Simulation summary

r2SCAN run on Ca4N4Ti (space group P-1), at 600 K finished: lattice thermal conductivity within one 100 nm grain (a) = 2.4 W/(m K), lattice thermal conductivity within one 100 nm grain (b) = 2.2 W/(m K), lattice thermal conductivity within one 100 nm grain (c) = 2.3 W/(m K)
r2SCAN run on PbCuP2O7 (space group P21/c), at 600 K finished: lattice thermal conductivity within one 100 nm grain (a) = 0.66 W/(m K), lattice thermal conductivity within one 100 nm grain (b) = 1.3 W/(m K), lattice thermal conductivity within one 100 nm grain (c) = 1.0 W/(m K)
r2SCAN+rVV10 run on AgAlSiSe4 (space group I-4), at 600 K finished: lattice thermal conductivity within one 100 nm grain (a) = 0.81 W/(m K), lattice thermal conductivity within one 100 nm grain (b) = 0.81 W/(m K), lattice thermal conductivity within one 100 nm grain (c) = 0.79 W/(m K)
r2SCAN+rVV10 run on CuGa4InTe8 (space group P-42m), at 300 K finished: lattice thermal conductivity within one 100 nm grain (a) = 3.0 W/(m K), lattice thermal conductivity within one 100 nm grain (b) = 3.0 W/(m K), lattice thermal conductivity within one 100 nm grain (c) = 1.7 W/(m K)
r2SCAN run on Ba2F2GeS3 (space group Pnma), at 600 K finished: lattice thermal conductivity within one 100 nm grain (a) = 1.5 W/(m K), lattice thermal conductivity within one 100 nm grain (b) = 0.96 W/(m K), lattice thermal conductivity within one 100 nm grain (c) = 0.94 W/(m K)
r2SCAN+U run on Ge2MgNiO6 (space group C2/c), at 600 K finished: lattice thermal conductivity within one 100 nm grain (a) = 2.9 W/(m K), lattice thermal conductivity within one 100 nm grain (b) = 2.4 W/(m K), lattice thermal conductivity within one 100 nm grain (c) = 3.9 W/(m K)
r2SCAN run on orthoenstatite magnesium metasilicate, at 600 K finished: lattice thermal conductivity within one 100 nm grain (a) = 4.8 W/(m K), lattice thermal conductivity within one 100 nm grain (b) = 2.9 W/(m K), lattice thermal conductivity within one 100 nm grain (c) = 2.5 W/(m K)
r2SCAN run on KFeS2 (potassium dithioferrate) (space group C2/c), at 300 K finished: lattice thermal conductivity within one 100 nm grain (a) = 0.90 W/(m K), lattice thermal conductivity within one 100 nm grain (b) = 0.49 W/(m K), lattice thermal conductivity within one 100 nm grain (c) = 2.8 W/(m K)
r2SCAN+rVV10 run on BaTe4Y2 (space group Cmcm), at 300 K finished: lattice thermal conductivity within one 100 nm grain (a) = 1.5 W/(m K), lattice thermal conductivity within one 100 nm grain (b) = 0.82 W/(m K), lattice thermal conductivity within one 100 nm grain (c) = 0.76 W/(m K)
r2SCAN+rVV10 run on AuPSr2 (space group P21/m), at 300 K finished: lattice thermal conductivity within one 100 nm grain (a) = 1.3 W/(m K), lattice thermal conductivity within one 100 nm grain (b) = 1.4 W/(m K), lattice thermal conductivity within one 100 nm grain (c) = 1.4 W/(m K)
r2SCAN run on Ac2CN2S2 (space group C2/m), at 600 K finished: lattice thermal conductivity within one 100 nm grain (a) = 2.6 W/(m K), lattice thermal conductivity within one 100 nm grain (b) = 2.2 W/(m K), lattice thermal conductivity within one 100 nm grain (c) = 2.2 W/(m K)
r2SCAN run on CuO6SrTe2 (space group C2/c), at 600 K finished: lattice thermal conductivity within one 100 nm grain (a) = 0.88 W/(m K), lattice thermal conductivity within one 100 nm grain (b) = 1.6 W/(m K), lattice thermal conductivity within one 100 nm grain (c) = 1.2 W/(m K)
r2SCAN run on ordered BaW0.5Mo0.5O4 (space group I-4), at 600 K finished: lattice thermal conductivity within one 100 nm grain (a) = 1.2 W/(m K), lattice thermal conductivity within one 100 nm grain (b) = 1.2 W/(m K), lattice thermal conductivity within one 100 nm grain (c) = 1.1 W/(m K)
r2SCAN run on AlLa3NiS7 (space group P63), at 600 K finished: lattice thermal conductivity within one 100 nm grain (a) = 0.75 W/(m K), lattice thermal conductivity within one 100 nm grain (b) = 0.75 W/(m K), lattice thermal conductivity within one 100 nm grain (c) = 1.0 W/(m K)
r2SCAN run on As2Ca2Mg2O (space group I4/mmm), at 300 K finished: lattice thermal conductivity within one 100 nm grain (a) = 6.9 W/(m K), lattice thermal conductivity within one 100 nm grain (b) = 6.9 W/(m K), lattice thermal conductivity within one 100 nm grain (c) = 3.1 W/(m K)
r2SCAN run on AmLi3Sb2 (space group P-3m1), at 300 K (remark: metallic, and in good metals electrons carry most of the heat; the lattice part leaves out scattering by electrons, so may be too high) finished: lattice thermal conductivity within one 100 nm grain (a) = 2.9 W/(m K), lattice thermal conductivity within one 100 nm grain (b) = 2.9 W/(m K), lattice thermal conductivity within one 100 nm grain (c) = 2.0 W/(m K)